Computed values

We ran LAK + Boltzmann transport with a constant mean free path on In5IrLa (P4/mmm, No. 123) (after r2SCAN structural relaxation) (remark: the same calculation in r2SCAN missed its lab check) and found that its ordinary weak-field Hall coefficient at 295 K (negative if electron-like) (field along a) is 1.04 ×10⁻¹⁰ m³/C, its ordinary weak-field Hall coefficient at 295 K (negative if electron-like) (field along c) is -5.62 ×10⁻¹⁰ m³/C and its ordinary weak-field Hall coefficient at 295 K (negative if electron-like) (averaged over directions) is -1.18 ×10⁻¹⁰ m³/C.
We ran DFT-HSE06 on an O vacancy near the interface of amorphous SiO2 on amorphous InGaZnO4 (model 2) (1.2 Å into the amorphous InGaZnO4 from interface 1, total charge +2, reaction: H in the O vacancy + H on a nearby anion → the vacancy + H2) (remark: one path at one site in one model; the reactants have a lower arrangement; not checked against measurements) and found that its forward barrier is 1.01 eV and its reaction energy (final less initial state) is 0.85 eV.
When a Zn atom (bonded to 5 O at 1.94 to 2.29 Å) in a-InGaZnO4 (quenched structure 5, no defects) is calculated with HSE06 on r2SCAN geometries (remark: such values missed their lab check; a learned potential made the glass), the quadrupole coupling C_Q of ⁶⁷Zn is 22.8 MHz.
When the reaction RuO4 → RuO4* (in which the surface's Si-N bond parts) at a full inhibitor layer of acetic acid (bound by AcOH + NH2* → C2H3O2* + NH3; 4.3 per nm²) on amorphous Si3N4 with 4.3 NH2 and 4.3 NH per nm² (1.16 nm² cell) is calculated with r2SCAN+rVV10 (remark: not checked against measurements; from a constrained structure, not a true saddle; its edge-sharing tetrahedra may be unusually reactive; its electronic state is in doubt; one patch of a glass that a learned potential made; the slab has a lower form), the transition-state energy (relative to the separated reactants) is 3.45 eV, the activation barrier (from the adsorbed state) is 4.12 eV and the shift of the transition-state energy by the inhibitor (inhibited less uninhibited surface, each at its best site) is 3.05 eV.
We ran ωB97M-V//ωB97X-D3(BJ) on the gas-phase dissociation InMe(SMe)⁻ → InMe⁻ + SMe (remark: not checked against measurements) and found that its dissociation energy at 0 K is 3.30 eV.
We ran r2SCAN+rVV10 on N2H4 adsorbed on bare Ru(0001) (coverage 0.99 per nm², intact) and found that its deformation energy of the surface is 0.09 eV, its deformation energy of the adsorbate is 0.36 eV, its interaction energy of the deformed adsorbate and surface is -2.35 eV, its nonlocal dispersion term of the adsorption energy is -0.34 eV, its zero-point energy change on adsorption is 0.08 eV and its highest harmonic wavenumber of the adsorbate is 3485 cm-1.
We ran PBE0-D3(BJ) on the gas-phase reaction AlH2Cp → AlH2 + Cp (remark: not checked against measurements) and found that its reaction enthalpy at 298 K is 331.8 kJ/mol and its reaction entropy at 298 K and 1 bar is 170 J/(mol K).
We ran transition-state theory on rev-vdW-DF2//r2SCAN+rVV10 on the reaction O-H* + TaCl5 → O-TaCl4* + HCl at a full inhibitor layer of (dimethylamino)trimethylsilane (bound by SiMe3(NMe2) + H* → SiC3H9* + C2H7N; 2.8 per nm²) on amorphous SiO2 with 4.1 OH per nm² (1.45 nm² cell, gas at 10 Pa) (remark: not checked against measurements; one patch of a glass that a learned potential made; the slab has a lower form; with estimated vibrations) and found that its log10 of the rate constant of the reaction from the adsorbed state in s⁻¹ (400 °C) is -2.2.
We ran PBEsol + defect scattering theory on a germanium substitutional in Al (Fm-3m, No. 225) and found that its residual resistivity in the dilute limit is 0.746 μΩ cm per at.%.
We ran r2SCAN+rVV10 on a surface Al atom (bonded to 6 Ru and Al, and to F of the adsorbate; 0.2 Å above the adsorbate-free surface's top heavy atom; one of 2 alike) beside intact adsorbed WF6 on pristine RuAl(110) (at a coverage of 1.00/nm²) (remark: partly dissociated, with a bond stretched by over 18%; at best metastable, as a reacted form is lower) and found that its shortest bond length Al-Ru is 2.55 Å, its longest bond length Al-Ru is 2.74 Å, its bond length Al-Al is 2.98 Å and its bond length Al-F (to the adsorbate) is 1.86 Å.
When Pca2₁ Hf0.5Zr0.5O2 with Al on 6.25% and Ta on 6.25% of the cation sites (zero external stress, single Hf14Zr14Al2Ta2O64 SQS cell, concerted ferroelectric switching via tetragonal geometry) is calculated with DFT-PBEsol (remark: the same calculation in r2SCAN+rVV10 missed its lab check; the tetragonal structure is distorted; real films switch at far lower fields), the intrinsic coercive field from the path's steepest slope (forward) is 11.1 MV/cm and the intrinsic coercive field from the path's steepest slope (backward) is 12.4 MV/cm.
We ran HSE06 + one-dimensional multiphonon theory on interstitial carbon in monoclinic HfO2 (P21/c, No. 14) (μ_tot(q = +2) = 0 μB, μ_tot(q = +1) = 1 μB) (remark: the host also self-traps holes; depends on where the coupling is taken; such values missed their lab check badly, and real capture can be far faster) and found that its direct multiphonon capture cross-section at 300 K (hole capture at charge +1) is 9.1e-23 cm², its direct multiphonon capture cross-section at 450 K (hole capture at charge +1) is 2.5e-21 cm², its direct multiphonon capture coefficient at 300 K (hole capture at charge +1) is 6e-16 cm³/s and its activation energy of the capture cross-section near 300 K (hole capture at charge +1) is 0.20 eV.